DFT results

Task: estimate the PBEsol result for tetragonal Co$_{4}$Pt$_{5}$Cd in P4/mmm (remark: without LO-TO splitting).
Answer: ω$_{max}$(Γ) 264 cm-1